Relaxed structures from a DFT study of these cases:
- C on O's site with added H near the interface of amorphous HfO2 on amorphous InGaZn4O7
- C on O's site near the interface of amorphous HfO2 on amorphous InGaZn4O7

They can include metastable forms and reference structures, such as a clean host or a free molecule. Learned potentials proposed many of the starting structures, and made any amorphous part.

A periodic cell (CGa11HHf40In11O156Zn44, charge +2, net moment 1 μB), relaxed in r2SCAN:
264
Lattice="11 0 0 0 11 0 0 0 26.5684" pbc="T T T"
O 4.404 8.634 0.109
O 10.969 7.138 0.541
O 2.997 6.468 0.611
O 9.728 9.514 0.841
In 1.482 2.553 0.858
O 6.782 8.975 0.906
Zn 0.139 10.825 1.044
Zn 7.372 7.131 1.118
O 1.92 10.022 1.2
O 6.207 5.581 1.279
Zn 5.939 1.821 1.424
Zn 2.889 8.39 1.419
O 5.209 0.007 1.494
O 1.316 4.512 1.489
In 7.998 10.517 1.583
Zn 4.45 6.004 1.943
O 10.87 1.591 2
Zn 3.348 0.086 2.078
Zn 10.19 7.937 2.177
O 7.815 1.465 2.267
O 2.638 1.864 2.461
O 5.372 3.303 2.484
Zn 5.552 9.152 2.52
O 8.91 4.152 2.646
Ga 9.308 2.389 2.747
Zn 6.932 4.385 2.668
O 8.444 7.291 2.778
O 4.236 7.812 2.82
Zn 1.492 5.191 3.249
O 3.481 5.43 3.583
O 0.123 6.512 3.64
O 7.058 9.975 3.563
Zn 1 1.871 3.709
In 3.757 3.231 3.715
O 10.325 9.183 3.849
O 4.016 10.582 3.931
In 9.059 5.731 4.105
Zn 5.809 0.266 4.355
O 9.978 1.897 4.474
O 1.743 3.532 4.45
O 2.211 8.368 4.529
Zn 8.241 8.733 4.466
O 7.095 4.93 4.573
Ga 3.647 7.065 4.558
Zn 10.201 10.958 4.618
Ga 0.429 7.957 4.752
O 5.069 2.082 4.973
O 1.299 0.321 5.063
Ga 2.767 10.05 5.106
Zn 6.393 3.405 5.445
O 8.297 7.22 5.675
O 5.07 7.458 5.66
Zn 1.057 4.664 5.925
O 10.073 4.974 5.865
Zn 6.529 6.203 6.034
O 8.918 10.388 5.962
Zn 9.569 3.083 6.058
O 2.402 6.084 6.187
O 6.067 10.898 6.395
Ga 1.205 1.338 6.634
O 0.12 7.943 6.564
Zn 4.697 1.347 6.713
O 7.779 2.48 6.663
Zn 5.397 9.04 6.719
Ga 7.771 0.574 6.832
O 5.407 4.582 6.826
O 3.323 9.552 6.824
O 0.411 2.942 6.947
In 9.493 6.552 7.317
Zn 10.15 9.573 7.255
O 2.886 1.187 7.399
Zn 3.714 5.253 7.4
Zn 2.085 7.631 7.428
O 0.336 0.108 7.744
O 7.66 5.597 8.052
O 5.245 2.138 8.406
In 6.616 3.741 8.39
O 6.381 8.423 8.368
Ga 2.634 10.491 8.399
O 8.35 0.334 8.543
Zn 0.564 3.834 8.737
O 2.542 4.124 8.803
O 10.669 5.559 8.813
O 3.564 6.808 8.752
O 9.495 8.372 8.751
O 1.746 8.918 8.872
Zn 3.246 2.362 9.156
Zn 4.562 8.372 9.341
Ga 0.191 0.832 9.459
In 7.832 9.499 9.535
O 4.158 10.262 9.546
Zn 5.475 0.744 9.636
In 6.708 6.521 9.656
O 2 0.763 9.85
O 10.527 2.485 9.814
Zn 8.313 1.481 10.138
O 5.356 4.865 10.105
In 0.162 8.84 10.115
O 7.386 3.179 10.4
In 3.309 5.459 10.364
O 10.218 10.634 10.445
Ga 10.15 5.92 10.503
O 6.86 0.086 10.672
O 5.715 7.867 10.858
O 4.124 1.959 10.957
O 8.341 6.172 11.015
Zn 5.544 3.29 11.322
O 0.237 7.181 11.308
In 3.378 10.881 11.487
Zn 10.704 2.666 11.748
Zn 8.298 4.28 11.732
O 8.236 9.001 11.674
O 10.325 4.564 11.788
O 2.367 4.389 11.895
O 1.671 9.762 11.976
O 8.967 1.53 12.141
O 3.475 6.767 12.183
Zn 9.464 10.468 12.204
Zn 2.65 2.536 12.331
Zn 1.895 7.916 12.302
Zn 6.633 10.048 12.281
H 6.96 1.755 12.536
Ga 4.958 7.78 12.544
Zn 8.16 7.364 12.693
O 4.798 9.654 12.685
O 0.857 1.85 13.007
C 7.872 1.48 13.072
Zn 0.027 5.661 13.239
O 5.411 3.442 13.31
O 3.552 0.892 13.432
O 7.75 0.164 13.526
O 6.313 6.93 13.503
Zn 2.834 5.263 13.553
O 8.158 4.408 13.679
Zn 1.139 10.84 13.67
O 1.319 7.008 13.897
O 10.306 10.002 13.853
Zn 6.297 5.021 14.005
O 9.48 6.824 14.077
O 2.703 3.231 14.391
Ga 8.319 2.717 14.536
Zn 10.776 8.248 14.578
Zn 3.973 10.232 14.58
Hf 4.429 2.343 14.712
O 10.712 4.368 14.782
O 4.353 8.212 14.832
Hf 0.781 2.625 14.999
O 2.04 9.551 14.983
O 7.737 8.884 15.07
Hf 8.835 10.463 15.299
O 3.075 5.702 15.421
O 9.725 1.816 15.454
Hf 9.145 5.418 15.511
O 1.119 0.786 15.569
Hf 2.47 7.622 15.65
Hf 6.151 7.764 15.631
O 7.126 5.929 15.768
O 4.772 0.665 15.927
O 4.955 3.747 16.109
O 8.039 3.651 16.196
O 0.566 7.51 16.309
O 7.547 0.667 16.351
O 10.21 9.63 16.522
O 1.637 3.324 16.765
Hf 1.285 10.373 16.977
Hf 3.232 4.597 17.121
O 5.883 9.144 17.067
O 5.168 6.625 17.152
O 2.753 8.86 17.334
O 9.572 6.035 17.389
Hf 8.749 2.036 17.474
Hf 6.435 4.812 17.475
Hf 5.86 0.112 17.567
Hf 10.385 7.865 17.862
O 2.078 0.785 18.077
O 10.339 0.9 18.123
O 2.781 6.256 18.187
O 10.143 3.428 18.272
Hf 4.269 7.97 18.403
Hf 0.936 2.328 18.506
O 4.782 4.339 18.515
O 7.529 3.318 18.619
O 7.685 0.615 18.804
O 7.412 5.958 18.845
O 8.723 8.746 18.76
O 0.321 9.553 18.786
O 4.684 10.005 18.899
O 2.311 3.835 19.145
O 5.202 1.579 19.183
Hf 9.078 4.867 19.338
O 0.483 7.135 19.431
Hf 9.467 10.615 19.595
O 5.644 7.609 19.854
Hf 4.187 3.256 20.109
Hf 1.834 5.679 20.069
Hf 7.663 7.803 20.236
O 2.966 7.654 20.396
Hf 4.421 0.035 20.534
O 0.798 2.026 20.507
Hf 7.229 2.056 20.499
Hf 1.179 8.86 20.504
O 10.912 4.732 20.612
O 2.468 10.398 20.557
O 9.132 1.32 20.71
O 9.025 6.495 20.785
O 8.542 3.785 20.928
O 5.876 3.522 21.088
O 3.52 4.999 21.142
O 10.942 10.441 21.113
O 3.433 1.7 21.245
O 8.475 9.582 21.172
O 6.287 0.44 21.313
Hf 10.255 2.803 21.574
Hf 4.737 7.511 21.708
Hf 1.674 0.733 21.908
O 4.705 9.555 21.941
O 10.943 8.05 22.093
O 6.768 8.091 22.141
O 1.409 6.031 22.219
Hf 10.186 5.956 22.41
O 5.737 5.966 22.596
O 7.517 2.361 22.714
Hf 6.576 10.108 22.808
O 10.89 1.26 22.914
O 1.749 3.302 22.945
Hf 9.912 9.901 22.883
Hf 6.598 4.156 22.953
O 1.712 9.722 22.984
Hf 2.981 4.741 23.12
O 10.325 4.025 23.196
O 8.281 5.587 23.32
O 3.531 7.309 23.321
Hf 1.499 7.725 23.53
O 8.315 10.942 23.534
O 4.649 3.565 23.623
O 2.365 1.016 23.839
O 8.822 8.354 23.8
Hf 7.126 7.123 24.092
O 5.733 0.546 24.191
Hf 0.584 2.49 24.518
O 10.906 6.728 24.456
O 6.012 8.871 24.498
Hf 7.737 1.564 24.671
O 10.845 9.672 24.724
Hf 4.1 1.945 24.842
O 2.414 5.737 24.807
O 7.303 3.703 24.937
Zn 9.22 4.186 24.928
O 9.563 2.123 25.035
Hf 1.903 10.448 25.116
O 5.611 6.117 25.203
O 2.16 8.415 25.313
Hf 3.939 7.183 25.447
O 2.473 2.951 25.614
Hf 9.847 8.129 25.662
O 3.716 0.1 25.782
O 0.037 4.108 25.759
O 8.2 7.004 25.89
O 0.821 0.935 26.036
Hf 5.582 10.197 26.082
O 7.329 0.354 26.275
O 5.304 2.584 26.271
Zn 5.994 4.441 26.252
Hf 1.128 5.672 26.431

A periodic cell (CGa11HHf40In11O156Zn44, charge +2, net moment 1 μB), relaxed in r2SCAN:
264
Lattice="11 0 0 0 11 0 0 0 26.5684" pbc="T T T"
O 4.385 8.572 0.21
O 10.944 7.091 0.526
O 2.954 6.449 0.694
O 9.738 9.474 0.823
In 1.467 2.472 0.851
O 6.761 8.945 0.97
Zn 7.344 7.089 1.118
Zn 0.2 10.739 1.059
O 6.191 5.519 1.298
Zn 5.899 1.781 1.459
O 1.272 4.435 1.495
Zn 2.872 8.321 1.539
O 5.169 10.969 1.523
O 1.876 9.92 1.558
In 8.01 10.49 1.559
O 10.869 1.534 2.012
Zn 4.457 5.99 2.002
Zn 3.336 0.032 2.199
O 7.83 1.439 2.207
Zn 10.186 7.905 2.166
O 2.643 1.834 2.475
O 5.416 3.222 2.609
Zn 5.543 9.134 2.581
Ga 9.311 2.35 2.745
O 8.912 4.117 2.668
Zn 6.94 4.353 2.696
O 8.442 7.244 2.777
O 4.27 7.761 2.936
Zn 1.502 5.165 3.226
O 3.479 5.381 3.62
O 7.073 9.979 3.596
Zn 0.991 1.811 3.707
O 0.134 6.51 3.65
In 3.747 3.178 3.758
O 10.253 9.174 3.911
O 4.028 10.545 4.035
In 9.063 5.698 4.118
O 1.724 3.49 4.433
Zn 8.211 8.661 4.412
Zn 5.809 0.195 4.474
O 9.946 1.873 4.492
O 7.108 4.878 4.626
O 2.205 8.358 4.588
Ga 3.612 7.005 4.661
Zn 10.119 10.942 4.708
Ga 0.417 7.967 4.765
O 1.288 0.294 5.091
O 5.056 2.025 5.067
Ga 2.756 10.026 5.191
Zn 6.381 3.353 5.463
O 8.286 7.211 5.671
O 5.045 7.371 5.797
Zn 1.032 4.675 5.87
O 10.04 4.958 5.873
Zn 9.561 3.051 6.091
Zn 6.543 6.137 6.096
O 8.903 10.457 6.14
O 2.375 6.074 6.158
O 6 10.803 6.486
Ga 1.212 1.358 6.627
O 0.108 7.974 6.586
Zn 4.711 1.329 6.833
O 7.773 2.419 6.774
O 0.454 2.987 6.906
O 5.375 4.465 6.876
Zn 5.305 8.944 6.902
O 3.269 9.518 6.933
Ga 7.677 0.504 7.005
In 9.47 6.594 7.326
O 2.874 1.172 7.414
Zn 3.724 5.296 7.366
Zn 10.177 9.597 7.352
Zn 1.941 7.668 7.538
O 0.192 0.271 7.735
O 7.611 5.596 7.974
In 6.641 3.674 8.411
Ga 2.632 10.519 8.497
O 5.257 2.046 8.588
Zn 0.691 3.968 8.642
O 3.453 6.855 8.63
O 10.812 5.696 8.692
O 6.162 8.366 8.693
O 9.357 8.457 8.748
O 7.67 0.261 8.828
O 2.64 4.162 8.867
O 1.533 9.082 8.959
Zn 3.317 2.377 9.219
Ga 0.252 1.035 9.423
Zn 4.317 8.359 9.538
Zn 5.775 0.515 9.649
In 6.768 6.495 9.679
O 4.18 10.311 9.659
O 2.038 0.833 9.849
O 10.712 2.722 9.754
In 7.71 9.379 9.931
O 5.391 4.936 10.124
In 3.335 5.598 10.334
In 10.892 9.05 10.266
O 10.113 0.061 10.433
O 7.445 3.148 10.396
Ga 10.378 5.995 10.433
Zn 8.288 1.354 10.505
O 8.548 6.14 10.807
O 3.994 2.156 11.107
O 0.523 7.25 11.123
O 6.88 0.019 11.24
Zn 5.621 3.259 11.271
O 3.726 7.562 11.304
O 6.597 7.834 11.332
O 9.104 9.031 11.511
In 3.375 0.07 11.568
Zn 8.496 4.355 11.627
Zn 10.785 2.739 11.689
O 10.555 4.661 11.72
O 2.628 4.904 12.147
Zn 2.038 8.128 12.111
O 1.579 10.027 12.112
O 9.145 1.76 12.348
Zn 2.723 2.955 12.376
Zn 9.563 10.78 12.358
Zn 8.276 7.589 12.507
Ga 5.153 7.968 12.476
O 4.728 9.765 12.762
O 1.02 2.148 13.006
Zn 0.33 5.752 13.147
Zn 6.5 10.608 13.137
O 5.543 3.275 13.228
O 3.476 0.957 13.59
O 8.193 4.261 13.564
Zn 1.367 0.146 13.749
O 5.187 6.497 13.664
O 9.589 6.765 13.713
Zn 3.384 5.491 13.821
O 1.504 7.286 13.782
Ga 8.32 2.438 13.902
Zn 6.329 4.889 13.929
O 7.1 8.655 13.972
O 9.869 10.008 14.074
Zn 10.756 8.285 14.213
O 2.889 3.431 14.437
C 7.191 0.966 14.558
Hf 4.577 2.338 14.715
Zn 3.979 10.353 14.724
O 10.877 4.64 14.779
Hf 0.93 2.961 14.969
H 10.186 1.31 15.213
O 4.275 8.46 15.158
O 2.054 9.868 15.162
O 9.72 2.185 15.277
Hf 9.099 5.599 15.42
Hf 8.347 9.705 15.442
O 0.784 0.989 15.504
O 6.971 5.806 15.558
Hf 6.048 7.647 15.551
O 2.95 5.888 15.674
Hf 2.39 7.847 15.666
O 7.522 0.756 15.91
O 4.755 0.756 16.04
O 8.642 7.722 16.005
O 4.99 3.815 16.086
O 0.421 8.109 16.127
O 8.202 3.895 16.333
O 6.543 9.399 16.535
O 1.711 3.32 16.819
O 9.756 9.952 16.787
Hf 0.947 10.455 16.899
Hf 3.282 4.564 17.164
O 5.231 6.733 17.244
Hf 8.79 2.186 17.324
O 9.882 5.871 17.311
Hf 6.535 4.736 17.447
Hf 5.902 0.081 17.533
O 2.606 8.691 17.525
Hf 10.067 7.876 17.583
O 2.005 0.693 17.993
O 10.386 0.937 18.049
O 10.165 3.39 18.278
O 7.265 3 18.396
O 2.806 6.086 18.395
O 7.722 0.506 18.483
Hf 0.943 2.263 18.529
O 4.835 4.261 18.54
Hf 4.055 7.735 18.554
O 0.159 9.41 18.675
O 4.87 9.789 18.702
O 7.606 5.857 18.784
O 8.569 8.617 18.779
O 5.171 1.456 19.125
O 2.315 3.73 19.245
Hf 9.445 5.061 19.287
O 0.324 6.914 19.383
Hf 9.404 10.508 19.382
O 5.6 7.42 19.908
Hf 4.177 3.2 20.129
Hf 1.786 5.571 20.176
Hf 7.199 1.99 20.285
Hf 7.631 7.686 20.292
Hf 1.073 8.724 20.336
O 2.431 10.251 20.402
Hf 4.373 10.896 20.36
O 0.674 1.949 20.516
O 8.564 3.67 20.524
O 2.882 7.546 20.473
O 9.019 1.127 20.588
O 10.932 4.636 20.729
O 8.981 6.409 20.954
O 10.937 10.336 21.007
O 3.391 1.548 21.123
O 5.888 3.35 21.134
O 8.513 9.451 21.09
O 6.237 0.379 21.217
O 3.566 4.942 21.196
Hf 10.032 2.67 21.551
Hf 4.74 7.403 21.748
Hf 1.619 0.608 21.802
O 4.635 9.479 21.845
O 10.989 7.983 22.043
O 6.715 8.095 22.189
O 1.416 5.954 22.299
Hf 10.193 5.881 22.526
O 7.843 2.414 22.634
O 5.84 5.886 22.611
Hf 9.841 9.797 22.734
Hf 6.405 10.131 22.798
O 10.855 1.131 22.883
O 1.782 9.686 22.935
O 1.784 3.301 22.983
Hf 6.607 4.033 22.973
O 10.307 3.896 23.173
Hf 3.011 4.712 23.186
O 3.541 7.19 23.356
O 8.292 5.442 23.479
Hf 1.519 7.71 23.487
O 8.235 10.803 23.469
O 4.667 3.496 23.645
O 8.873 8.18 23.718
O 2.344 1.003 23.753
O 5.706 0.583 24.137
Hf 7.114 7.08 24.086
Hf 0.586 2.434 24.453
O 10.953 6.672 24.463
O 5.948 8.838 24.528
Hf 7.802 1.442 24.633
O 10.848 9.579 24.606
Hf 4.067 1.894 24.861
Zn 9.178 4.073 24.913
O 2.459 5.654 24.91
O 7.223 3.506 24.95
Hf 1.871 10.417 24.96
O 9.584 2.019 25.06
O 5.596 6.074 25.231
O 2.194 8.409 25.278
Hf 3.914 7.137 25.515
O 2.419 2.873 25.604
Hf 9.863 8.089 25.621
O 3.684 0.007 25.729
O 0.008 4.05 25.729
O 8.167 7.056 25.9
O 0.839 0.825 26.03
Hf 5.535 10.124 26.136
O 7.299 0.278 26.238
Zn 5.937 4.372 26.248
O 5.157 2.561 26.365
Hf 1.095 5.599 26.442

A periodic cell (CGa11HHf40In11O156Zn44, charge +3), relaxed in r2SCAN:
264
Lattice="11 0 0 0 11 0 0 0 26.5684" pbc="T T T"
O 4.381 8.568 0.212
O 10.937 7.093 0.527
O 2.947 6.445 0.698
O 9.735 9.477 0.824
In 1.473 2.47 0.853
O 6.753 8.949 0.982
Zn 7.338 7.093 1.125
Zn 0.198 10.74 1.064
O 6.19 5.521 1.296
Zn 5.896 1.787 1.467
O 1.262 4.431 1.499
Zn 2.87 8.32 1.548
O 1.878 9.922 1.549
O 5.167 10.975 1.526
In 8.008 10.493 1.561
O 10.87 1.534 2.01
Zn 4.456 5.986 2.004
Zn 3.333 0.031 2.204
O 7.829 1.444 2.198
Zn 10.185 7.909 2.17
O 2.644 1.835 2.477
O 5.416 3.229 2.615
Zn 5.541 9.138 2.599
Ga 9.311 2.354 2.736
O 8.912 4.12 2.662
Zn 6.942 4.357 2.695
O 8.44 7.246 2.78
O 4.27 7.759 2.937
Zn 1.502 5.164 3.229
O 3.477 5.38 3.621
O 7.076 9.985 3.602
Zn 0.989 1.815 3.707
O 0.133 6.509 3.652
In 3.746 3.179 3.762
O 10.254 9.173 3.911
O 4.034 10.537 4.035
In 9.067 5.696 4.116
O 1.725 3.489 4.438
Zn 8.21 8.653 4.404
Zn 5.811 0.202 4.478
O 9.944 1.875 4.485
O 7.112 4.88 4.626
O 2.207 8.356 4.587
Ga 3.613 7.004 4.659
Zn 10.12 10.945 4.691
Ga 0.42 7.966 4.765
O 1.293 0.294 5.089
O 5.058 2.026 5.071
Ga 2.757 10.024 5.19
Zn 6.382 3.355 5.459
O 8.288 7.212 5.674
O 5.044 7.369 5.799
Zn 1.032 4.672 5.87
O 10.043 4.955 5.874
Zn 9.561 3.048 6.083
Zn 6.545 6.138 6.091
O 8.918 10.476 6.14
O 2.375 6.073 6.16
O 6.002 10.805 6.493
Ga 1.224 1.355 6.624
O 0.117 7.974 6.589
Zn 4.716 1.336 6.839
O 7.773 2.423 6.777
O 0.449 2.973 6.907
O 5.383 4.461 6.884
Zn 5.306 8.946 6.894
O 3.262 9.515 6.937
Ga 7.681 0.51 6.997
In 9.475 6.587 7.32
Zn 10.179 9.595 7.333
O 2.883 1.177 7.423
Zn 3.729 5.291 7.351
Zn 1.957 7.67 7.53
O 0.251 0.233 7.75
O 7.615 5.59 7.984
In 6.653 3.666 8.411
Ga 2.623 10.522 8.497
O 5.263 2.047 8.604
Zn 0.697 3.963 8.632
O 3.478 6.851 8.622
O 10.826 5.696 8.686
O 6.162 8.37 8.695
O 9.366 8.458 8.737
O 7.685 0.259 8.82
O 2.644 4.158 8.866
O 1.573 9.057 8.998
Zn 3.329 2.379 9.222
Ga 0.264 1.033 9.422
Zn 4.307 8.371 9.529
Zn 5.789 0.49 9.621
O 10.701 2.716 9.739
In 6.752 6.495 9.673
O 4.181 10.321 9.666
O 2.047 0.842 9.864
In 7.722 9.369 9.913
O 5.4 4.928 10.17
In 10.89 9.038 10.243
In 3.345 5.6 10.318
O 10.125 0.061 10.437
O 7.446 3.131 10.411
Ga 10.382 5.994 10.419
Zn 8.3 1.339 10.499
O 8.552 6.161 10.789
O 3.981 2.181 11.139
O 0.501 7.251 11.15
O 6.897 0.001 11.22
Zn 5.628 3.233 11.295
O 3.726 7.57 11.298
O 6.598 7.825 11.341
O 9.107 9.028 11.505
In 3.375 0.083 11.568
Zn 8.482 4.376 11.586
Zn 10.771 2.737 11.667
O 10.532 4.656 11.71
O 2.589 4.937 12.121
Zn 2.037 8.137 12.089
O 1.583 10.034 12.131
Zn 2.66 2.997 12.327
O 9.15 1.74 12.363
Zn 9.612 10.759 12.354
Zn 8.293 7.563 12.481
Ga 5.147 7.955 12.47
O 4.752 9.772 12.767
O 0.997 2.164 12.998
Zn 0.312 5.762 13.125
Zn 6.56 10.521 13.086
O 5.631 3.16 13.301
O 8.18 4.319 13.538
O 3.435 0.95 13.614
O 5.153 6.482 13.668
O 9.595 6.782 13.727
Zn 1.385 0.161 13.758
Zn 3.301 5.558 13.807
O 1.541 7.276 13.772
Ga 8.359 2.525 13.872
Zn 6.295 4.882 13.938
O 7.103 8.615 13.985
O 9.845 9.979 14.082
Zn 10.806 8.282 14.181
O 2.845 3.482 14.382
C 7.367 0.903 14.488
Hf 4.482 2.385 14.72
Zn 3.986 10.351 14.697
O 10.866 4.656 14.773
Hf 0.907 2.975 14.96
O 4.259 8.466 15.145
H 10.192 1.335 15.203
O 2.049 9.87 15.18
O 9.732 2.216 15.267
Hf 9.101 5.602 15.439
O 0.775 0.995 15.494
Hf 8.402 9.536 15.481
O 6.951 5.8 15.563
Hf 5.999 7.629 15.556
O 7.686 0.687 15.709
O 2.931 5.894 15.693
Hf 2.384 7.851 15.687
O 4.905 0.774 15.957
O 4.945 3.832 16.093
O 8.673 7.64 16.06
O 0.413 8.068 16.117
O 8.188 3.88 16.312
O 6.557 9.396 16.524
O 1.718 3.315 16.802
O 9.779 9.917 16.819
Hf 0.956 10.472 16.912
Hf 3.263 4.582 17.192
Hf 8.825 2.214 17.347
O 9.904 5.83 17.344
O 5.203 6.739 17.252
Hf 6.522 4.734 17.451
O 2.605 8.7 17.535
Hf 5.878 0.05 17.567
Hf 10.145 7.831 17.644
O 2.043 0.711 17.979
O 10.42 0.93 18.016
O 10.164 3.38 18.3
O 7.725 0.486 18.375
O 7.276 3.001 18.398
O 2.785 6.102 18.417
Hf 0.96 2.263 18.531
O 4.831 4.266 18.55
Hf 4.035 7.733 18.582
O 0.193 9.42 18.692
O 4.853 9.789 18.715
O 7.583 5.853 18.777
O 8.599 8.587 18.769
O 5.179 1.448 19.119
O 2.309 3.745 19.235
Hf 9.414 5.059 19.31
O 0.325 6.941 19.387
Hf 9.413 10.493 19.357
O 5.595 7.435 19.915
Hf 4.165 3.221 20.145
Hf 1.766 5.575 20.197
Hf 7.183 2.001 20.298
Hf 7.629 7.7 20.295
Hf 1.081 8.745 20.374
O 2.428 10.274 20.407
Hf 4.366 10.911 20.38
O 9.014 1.148 20.512
O 0.673 1.956 20.51
O 8.545 3.68 20.536
O 2.88 7.555 20.494
O 10.922 4.642 20.724
O 8.969 6.413 20.955
O 10.926 10.351 21.01
O 3.392 1.564 21.128
O 5.88 3.361 21.136
O 8.519 9.461 21.06
O 6.241 0.377 21.21
O 3.549 4.938 21.204
Hf 10.024 2.673 21.55
Hf 1.61 0.624 21.812
Hf 4.742 7.414 21.763
O 4.623 9.493 21.858
O 10.98 7.983 22.047
O 6.715 8.114 22.191
O 1.404 5.952 22.306
Hf 10.173 5.894 22.549
O 7.836 2.409 22.616
O 5.845 5.894 22.605
Hf 9.837 9.793 22.737
Hf 6.386 10.143 22.816
O 10.84 1.143 22.875
O 1.769 9.683 22.923
O 1.768 3.291 22.973
Hf 6.602 4.038 22.979
O 10.294 3.903 23.167
Hf 2.992 4.705 23.198
O 3.536 7.187 23.36
O 8.282 5.444 23.491
Hf 1.514 7.709 23.496
O 8.228 10.8 23.459
O 4.658 3.502 23.645
O 8.876 8.171 23.709
O 2.337 1.001 23.754
O 5.7 0.602 24.132
Hf 7.108 7.089 24.092
Hf 0.575 2.436 24.459
O 10.944 6.675 24.467
O 5.944 8.847 24.53
Hf 7.797 1.438 24.635
O 10.842 9.584 24.605
Hf 4.066 1.899 24.869
O 7.217 3.499 24.945
Zn 9.17 4.071 24.919
O 2.442 5.659 24.911
Hf 1.868 10.419 24.965
O 9.579 2.019 25.058
O 5.591 6.074 25.227
O 2.191 8.412 25.279
Hf 3.906 7.132 25.522
O 2.413 2.882 25.598
Hf 9.857 8.096 25.629
O 3.682 0.01 25.728
O 0 4.053 25.725
O 8.157 7.073 25.902
O 0.837 0.829 26.028
O 7.299 0.27 26.23
Hf 5.527 10.122 26.154
Zn 5.934 4.375 26.25
O 5.152 2.566 26.37
Hf 1.086 5.598 26.452
